We ran rev-vdW-DF2 on bond cleavage in HCHO* to yield CH₂* and O* on Ru(0001) with an acetylacetonate adlayer of 2.5 ligands nm⁻² (1.59 nm² cell, acac: acetylacetonate) (remark: this method missed its lab check on clean surfaces' barriers; the barrier may be too high, as the path starts above the reactants' lowest state; the clean surface's cell may differ in width) and found that its ΔΔE_TS (covered − clean, each vs. gas phase) is 0.16 eV.
We ran rev-vdW-DF2 on the reaction MoCp(CO)2(NO)* → MoCp(CO)2* + NO* on Mo(110) precovered with 9.1 CO per nm² (simulation cell of 1.75 nm² in the surface plane) (remark: this method missed its lab check on clean surfaces' barriers; the barrier may be too high, as the path starts above the reactants' lowest state; the saddle has no imaginary mode on a rigid slab; a lower path, on which other bonds change too, may exist) and found that its ΔΔE_TS (covered − clean, each vs. gas phase) is 2.33 eV.
When the reaction Ir(EtCp)(chd)* + O* → Ir(cyclo[C(CHCH3)CHCHCHCH])(chd)* + OH* on Ir(111) precovered with 5.0 O per nm² (1.61 nm² cell, chd: 1,3-cyclohexadiene) is calculated with RPBE//rev-vdW-DF2 (remark: the clean surface's cell may differ in width), the ΔΔE_TS (covered − clean, each vs. gas phase) is 0.29 eV.
We ran optB88-vdW//rev-vdW-DF2 on the reaction Rh(EtCp)(cod)* → Rh(EtCp)* + cod* on Rh(211) precovered with 7.9 O per nm² (1.78 nm² cell, cod: 1,5-cyclooctadiene) (remark: the same calculation in rev-vdW-DF2 missed its lab check on clean surfaces' barriers; the layer rearranges into a higher form than its reference, and a lower one may exist; the clean surface was searched harder than the layer; DFT didn't follow the whole path; it binds differently on the clean surface; the clean surface's value is doubtful) and found that its ΔΔE_TS (covered − clean, each vs. gas phase) is 2.52 eV.